W interstitial in a-SiO₂, in charge state +2, EF = (E_VBM + E_CBM)/2, averaged over the most favourable site per cell by r²SCAN (remark: not checked against measurements; a learned potential made the glass) => incorporation energy with respect to bulk W 6.92 eV, solution energy relative to a free W atom -1.01 eV
the aqueous cleavage of the Si-O bond of Si(OSiH3)F2-OSiH3 (a cluster model of SiO2) by H3PO4, 1 further explicit water, etchant at 1 mol/L, associative path by ωB97M-V/SMD//B3LYP-D4 (remark: this method missed its lab check; the change with temperature is unreliable) => largest free energy barrier at 80 °C measured from the reactants or any preceding minimum 67.0 kJ mol⁻¹, per-bond log10 TST rate (rate in s⁻¹) for 1 M etchant at T = 80 °C 3.0, largest free energy barrier at 160 °C measured from the reactants or any preceding minimum 83.5 kJ mol⁻¹, per-bond log10 TST rate (rate in s⁻¹) for 1 M etchant at T = 160 °C 2.9
layered hexagonal (held flat) Al0.67Sc0.33N with Hf on 8.33% of the cation sites and C on 8.33% of the anion sites, stress-free, one quasi-random Al28Sc16Hf4C4N44 cell by PBEsol (remark: not checked against measurements) => a-axis lattice parameter 3.473 Å, c-axis lattice constant 4.363 Å
Si₀.₅Ge₀.₅(100) (2×1), H-capped on every dimer atom, with 0.8 nm⁻² of extra O added, recoil ejection of SiO from the surface, whole-group outward normal kick of SiO (shared ligands counted), surface bonds 3 Si-Ge + 1 O-Si, Si depth 2.83 Å below the highest atom, 1.22 nm² cell at 0 K by r²SCAN (remark: Bader's method divides the host's own bonds unreliably) => Bader partial charge on the recoil silicon atom before it is kicked 1.16 e, pre-recoil average Bader net charge of the germanium atoms bonded to it -0.16 e, pre-recoil average Bader net charge of the silicon atoms bonded to it 1.55 e
TiSi₂O₆ (amorphous), one triplet O2 molecule by r2SCAN on r2SCAN+rVV10 geometries (remark: not checked against measurements; a learned potential made the glass; the search can miss sites where the gas takes an electron or reacts) => median permeation activation energy EP (5 cells, maximum along the most favorable pathway through the glass, measured from the free gas) 0.95 eV, overall diffusion barrier along the optimal minimum-energy path (MEP) through the glass, referenced to the lowest-energy site (5-cell median) 1.01 eV
m-ZrO₂(-111) fluorinated to 18.0 F per nm², reaction Zr(Me2amd)* + F* + H(Me2amd)(g) → Zr(Me2amd)2* + HF(g) (Me2amd = N,N'-dimethylacetamidinate) at a top Zr atom (originally bonded to 6 F; already out on the surface, 6.4 Å from its lattice site), rebuilt surface, 1.33 nm² simulation cell by ωB97M-V//r2SCAN+rVV10 (remark: not checked against measurements; includes a rearrangement of the surface; the last uptake includes an O atom's return to its site; the surface has many rebuilt forms, and lower ones may exist; the surface is metastable, as it has a lower form) => energy of reaction for ligand uptake -0.46 eV
monoclinic ZrO₂, Oᵢ–Ti(Zr) pair, charge -2, atom: Ti with 7 O at 1.86 to 2.62 Å, part of the defect by HSE06 ΔSCF on r2SCAN geometries (remark: such values missed their lab check, which had only other elements) => Ti 2p core-level shift with respect to Ti_Zr in the 0 charge state -0.58 eV
gaseous BMe2(dmae), name: (2-dimethylaminoethoxy)dimethylborane by ωB97M-V//ωB97X-D3(BJ) => cation ΔE_relax (neutral geometry → loosely bound fragments) -0.78 eV
hydroxylated monoclinic HfO2(001), with 7.6 bridging OH per nm², then modified (OH replaced by Cl: 1.9 per nm²), recoil ejection of HfCl from the surface, HfCl with 5 Hf-O bonds to the surface given a translational kick straight out along the normal, its Hf starting 2.25 Å under the highest atom, in a 1.06 nm² cell at 0 K by r2SCAN molecular dynamics (remark: not checked against measurements; may be off, as the trajectory didn't conserve energy well) => est. post-escape outward K.E. of HfClO(OH) (recoil energy 20.37 eV) 2.52 eV
a-InGaZnO (In:Ga:Zn = 1:1:4), O atom (bonded to 1 In and 3 Zn; 3.47 Å from the defect) at an O vacancy (charge 0; the missing O was bonded to 3 Zn; nearest metals Zn at 1.6 Å, Zn at 1.7 Å, Zn at 2.1 Å, Zn at 3.0 Å and Zn at 3.0 Å) by r²SCAN (remark: such values missed their lab check; a learned potential made the glass) => ¹⁷O C_Q 2.29 MHz, asymmetry parameter η of the electric field gradient tensor 0.75
a-In₂O₃, O atom (bonded to 4 In; 3.19 Å from the defect) at an O vacancy holding one H (charge +1; as H on metal; the missing O was bonded to 4 In; nearest metals In at 2.3 Å, In at 2.4 Å, In at 2.5 Å, In at 2.5 Å and In at 3.0 Å) by r²SCAN (remark: not checked against measurements; a learned potential made the glass; without the cell's charged background, about 0.2 eV higher per unit of positive charge; with the core hole its sign may differ) => O 1s binding energy shift in the initial-state approximation, relative to the O mean in the pristine film -0.12 eV, initial-state ΔBE(O 1s) vs. the same atom without the defect -0.02 eV
Ga dangling bond (backed by three N) after Br addition, near the interface of SiO₂ on the polar faces of GaN, 0.7 Å deep in GaN, interface 1, Ga-face (0001) GaN/SiO₂ by HISS (remark: one site in one model; the site was built around H, so may be tight; a lower structure may be missing; the passivant also bonds to other atoms; a nearby site is lower; a lower state of another sort isn't counted; not checked against measurements) => detachment energy of bromine as a free atom, with the charge state staying at +1 0.40 eV
La₂O₃ (amorphous), reaction La-O + HBr → La-Br + H-O of one molecule with one La-O bond, at one 2.53 Å bond picked for a low transition state, with the attacked La bonded to 6 O, and the leaving O to 4 La at angles of 98°, 106° and 139° to the bond, in the product by r2SCAN+rVV10 (remark: a learned potential made the glass; other bonds change too; the molecule falls apart with no barrier; the attacked bond doesn't fully break) => La···O separation of the attacked centre and the leaving atom 2.48 Å, internuclear distance r between the attacked lanthanum and the bromine of the attacking molecule 3.20 Å, interatomic distance between the reacting molecule's Br and the migrating H 2.54 Å, leaving O–transferred H separation 0.98 Å
α-quartz SiO₂(10-10) with 7.6 vicinal OH/nm², In atom (bonded to 3 C, and to O of the surface) of intact adsorbed InMe3, 0.76 nm⁻² coverage by r2SCAN ΔSCF on r2SCAN+rVV10 geometries (remark: not checked against measurements) => In 3d5/2 binding energy shift relative to In bonded to 3 C in gas-phase trimethylindium -0.94 eV, ΔEIS(In 3d5/2) relative to In bonded to 3 C in gaseous InMe3 -0.19 eV, final-state part of the In 3d5/2 CLS vs. In bonded to 3 C in gas-phase trimethylindium -0.75 eV
Ge, point defect Co(Ge), at the measured lattice, charge -2, spin 3/2, about Td symmetry, nucleus: Co with 4 Ge at 2.35 to 2.36 Å, part of the defect and with the most spin by DD-PBE0 on HSE06 geometries (remark: not checked against measurements) => CQ(⁵⁹Co) 0.00 MHz
a-InGaZnO (In:Ga:Zn = 3:1:1), In atom (with a share of the trapped electrons; neighbours O at 2.08, 2.14 and 2.17 Å; nearest metal In at 2.93 Å; 5.39 Å from the defect) at interstitial H (charge -1; as a hydroxyl; nearest metals Ga at 2.5 Å, In at 2.6 Å, In at 2.6 Å, Ga at 2.6 Å and In at 3.1 Å) by LAK on r2SCAN geometries (remark: such values missed their lab check, which had only other elements; a learned potential made the glass; metals trap two of the electrons, and in HSE06 such forms are almost never as stable as charge +1) => ¹¹⁵In C_Q -266 MHz, asymmetry parameter η of the electric field gradient tensor 0.46
amorphous In-Ga-Zn oxide (In:Ga:Zn = 5:1:3), In atom (neighbours O at 2.10, 2.10, 2.11, 2.16 and 2.45 Å; nearest metal In at 3.09 Å; 4.9 Å from the defect) at an O vacancy holding one H (charge 0; as H on metal; the missing O was bonded to 1 Ga and 2 Zn; nearest metals Zn at 1.6 Å, Zn at 2.0 Å, Ga at 2.3 Å, In at 3.1 Å and Ga at 3.4 Å) by r²SCAN (remark: a learned potential made the glass; it may ionize in a larger cell; this form is never the stable one in HSE06) => s contribution to the local spin moment in the PAW sphere 0.006 electrons, spin-up minus spin-down p occupancy of the atom's PAW sphere 0.004 electrons, on-site d spin population (PAW sphere) 0.003 electrons
clean NiO(100) surface, ligand transfer O* + SF4 → O-SF3* + F*, which hands F to a top Ni atom (originally bonded to 5 O), in-plane supercell area: 1.38 nm2 by RPBE//r2SCAN+rVV10 (remark: not checked against measurements) => energy of adsorption before the reaction step (negative if bound) 0.20 eV, reaction energy referenced to the separated reactants 0.16 eV
AlSb (F-43m, cubic), Sb knock-on, 144-atom simulation box at 0 K, 4 bonded Al neighbours, knock-on along [0.17 -1 0.01] at 48° to the direction towards one of them, Al atom 4.8 Å forward along the recoil axis and 1.8 Å off it by r2SCAN molecular dynamics (remark: not checked against measurements) => TDE for any surviving defect 13.7 eV, TDE for Frenkel pair production (PKA or any other atom) 13.7 eV
gas-phase reaction MoCp2 + C6H5OH → MoH(OC6H5)Cp2, second reactant: a molecular model of a phenolic hydroxyl; surface modeled: an oxidised carbon mask, or a resist by PW6B95-D3(BJ)//ωB97X-D3(BJ) (remark: not checked against measurements) => ΔH‡(298 K) relative to separated reactants on the singlet surface 28.0 kJ mol⁻¹
β-Si₃N₄(10-10) with 4.5 NH₂/nm² and 4.5 NH/nm², band of the N-H stretch of NH bonded to two Si (2 modes per cell) at the reacting site after the step N-H* + HfCl4 → N-HfCl3* + HCl, slab model with a cell area of 1.3 nm² by r2SCAN+rVV10 (remark: the product may have lower forms) => average length of the bonds undergoing the stretching vibration 1.010 Å, k∥ (Cartesian, interatomic, along the bond) 42.5 eV/Å²
InGaZnO₄ (amorphous), reaction Zn-O + H2 → Zn-H + H-O of one molecule with one Zn-O bond, a single bond of length 2.05 Å selected for low TS energy, target Zn bound to 4 O, departing O bound to 2 Ga plus 2 Zn at 99°, 113° and 126° from the bond by transition-state theory on r2SCAN+rVV10 (remark: not checked against measurements; a learned potential made the glass; other bonds change too; reducing the cations instead may be far more favourable; no tunnelling or back reaction) => pre-exponential factor including the ZPE term at 25 °C (log10 of the value in s⁻¹) 12.5, pre-exponential factor including the ZPE term at 400 °C (log10 of the value in s⁻¹) 12.2, pre-exponential factor including the ZPE term at 900 °C (log10 of the value in s⁻¹) 12.0
bare Cu(100) surface, ordered monolayer of the alkyne C12H5F17 (R-C≡CH → RCC* + ½ H2, R = 1H,1H,2H,2H-perfluorodecyl), molecules packed at 2.25 per nm², 1 to a cell by optB88-vdW on rev-vdW-DF2 geometries (remark: this kind of calculation missed its lab check; such changes were mostly too negative; noisy by about 0.05 eV) => work function shift ΔΦ on coating -0.28 eV
zircon-type HfSiO₄, Hᵢ–Y(Hf) pair, charge -1, spin 1/2, about C1 symmetry, nucleus: Hf with 8 O at 2.09 to 2.33 Å, 4.07 Å from the atom with the most spin by HSE06 (remark: this charge is never the stable one; the isotropic part lacks core polarization) => A_iso(¹⁷⁷Hf) 19.5 MHz, ¹⁷⁷Hf anisotropic hyperfine parameter b (A∥ = a + 2b) 1.54 MHz
clean rutile TiO₂ (110) surface, ordered monolayer of the phosphonic acid C4H11O3P (R-PO(OH)2 → RPO3H* + H*, R = butyl, H* on a surface anion), molecules packed at 5.23 per nm², 2 to a cell by optB88-vdW on rev-vdW-DF2 geometries (remark: this kind of calculation missed its lab check; sensitive to the slab's thickness; such changes were mostly too negative; not every molecule is bonded to the surface; protons moved, so the layer isn't quite the equation's product) => surface-dipole contribution to the work function change on coating (vacuum-level step, no band bending) -1.66 eV
Rh (Fm-3m, cubic), randomly distributed substitutional Re on Rh sites, concentration of 12.0 per 100 host sites by r2SCAN on PBEsol geometries => approximate Rh share of the projected DOS at the Fermi level 92 %, approximate Re share of the projected DOS at the Fermi level 8 %
polar orthorhombic (Pca21) ZrO2 with In on 6.25% of the cation sites and compensating vacancies on 1.56% of the O sites, (111) film at -2% biaxial strain, one quasi-random Zr30In2O63 cell, uniform polarization reversal with the polar and spacer layers swapping roles by r2SCAN+rVV10 => cell volume per cation at the saddle point 33.62 Å³, calculated VBM–CBM gap (at the transition state) 4.02 eV
ZrSiO4 (I41/amd), Ir on Si's site, with the pure elements as reservoirs by rev-vdW-DF2 with HSE06 band edges (remark: not converged with the cell's size; not checked against measurements) => midgap formation energy 10.00 eV, stable charge state q at midgap EF 0.00 e
a-Ga₂O₃, Ga atom (neighbours O at 1.86, 1.87 and 1.88 Å; H at 1.62 Å; nearest metal Ga at 3.03 Å; 1.62 Å from the defect) at an O vacancy holding two H (charge +2; as one H on metal and a hydroxyl; the missing O was bonded to 3 Ga; nearest metals Ga at 1.7 Å, Ga at 2.1 Å, Ga at 2.9 Å, Ga at 3.3 Å and Ga at 3.4 Å) by HSE06 ΔSCF on r2SCAN geometries (remark: not checked against measurements; a learned potential made the glass; without the cell's charged background, about 0.2 eV higher per unit of positive charge) => gallium 2p core-level binding energy minus its mean value in the film without defects 0.52 eV
single B atom + free-standing monolayer h-BN with a 6-atom, one-ring pore and 6 rim atoms each terminated by one H by HSE06-D3(BJ) on r2SCAN+rVV10 geometries (remark: r2SCAN+rVV10 missed the one such barrier measured; bonds of the sheet break open; changing places with one of the sheet's atoms may be far easier; partly strain, at r2SCAN+rVV10's lattice constant) => E(TS) − E(sheet) − E(free atom) for passage through the sheet 0.00 eV, saddle-point energy for passage through the sheet, relative to the pristine-sheet adatom 0.59 eV
Al₃Ru₂ (I4/mmm, tetragonal), vacancy-assisted Au migration, Ru-site substitutional–vacancy pair, vacancy also on the Ru site by RPBE on r2SCAN geometries (remark: not checked against measurements) => solute–vacancy binding energy (positive = attractive) 0.26 eV
migration of the S atom deeper into Mo₃Si at its Si-terminated (110) surface, sulfur at 1.5 atoms per nm², moving from its lowest energy minimum at depths up to 2.15 Å to its lowest at depths of 2.15 to 4.3 Å by rev-vdW-DF2 + harmonic transition-state theory (remark: not checked against measurements; a host atom moved far off its site; metastable, as a structure with a displaced host atom lies lower) => base-10 logarithm of the rate constant in s⁻¹ at 200 °C -14.6, base-10 logarithm of the rate constant in s⁻¹ at 300 °C -9.9, base-10 logarithm of the rate constant in s⁻¹ at 400 °C -6.6